DFT results

formula & symmetry & system & functional & result \\
\hline
GaAl$_3$Rh$_8$Fe$_2$Ag$_2$ & I4/mmm & - & MS1 & density of states within about 0.4 eV of the Fermi level 0.496 states/eV per atom; spin polarisation near the Fermi level -7.68 %; largest spin moment on one atom 3.340 μB \\
half-Heusler MgNiSb & F-43m & In substituting for Mg, 1 in 8 & rSCAN & density of states within about 0.4 eV of the Fermi level 0.428 states/eV per atom \\
L12 Ir$_3$Nb & - & substitutional Sn on the Ir site, 1 in 24 & r2SCAN+SOC & density of states within about 0.4 eV of the Fermi level 0.390 states/eV per atom \\
La$_2$Cu$_3$Ga$_4$Al intermetallic & P-4m2 & - & HISS & density of states within about 0.4 eV of the Fermi level 0.354 states/eV per atom \\